Formula  Space group  Functional  Result
monoclinic CoMn3P4O16  Pm  r2SCAN+U  cell volume per atom 11.4 Å^3/atom
Ba2NiPdO5  Cmc21  r2SCAN+U  Ba 5p orbital occupancy per atom 5.8; Ba 5p-band center vs. EF (occupied states) -11.37 eV; Ni 3d orbital occupancy per atom 8.1; Ni 3d-band center vs. EF (occupied states) -3.90 eV; Pd 4d orbital occupancy per atom 8.1; Pd 4d-band center vs. EF (occupied states) -3.98 eV
monoclinic Nb2CoMg2O8  C2/c  r2SCAN+U  energy above hull (E_hull) 15 meV per atom; D_calc 4.86 g/cm³
trigonal RhCoTeO6  P-31c  r2SCAN+U  DOS at EF with SOC 0.43 per eV per atom
orthorhombic PtNiMo2  Pmm2  r2SCAN  bulk modulus 270 GPa
cubic UMgBa2O6  Fm-3m  r2SCAN shifted to the HSE06 gap + SOC  refractive index extrapolated to infinite wavelength 1.98; high-frequency dielectric constant ε∞ 3.93; refractive index n (λ = 589 nm) 2.02; Abbe number 34; direct absorption onset at α = 1 μm⁻¹ 3.87 eV; theoretical excess of the optical onset over the energy gap 0.23 eV
TlPbFe2I8  P1  r2SCAN+U+rVV10  energy above hull (E_hull) 88 meV per atom; D_calc 5.11 g/cm³; formation energy per atom including spin-orbit coupling -0.396 eV atom⁻¹
orthorhombic Al3Ni2Y5  Cmcm  r2SCAN  width of the photon-energy range with hyperbolic dispersion 0.00 eV; absorptive part ε2 of the interband dielectric function averaged from 800 to 2500 nm 37